First-principles data

zinc-blende ZnS, C interstitial
functional: r2SCAN meta-GGA
remark: this charge state isn't settled
carbon Bader net charge at a total defect charge of 0: -0.79 e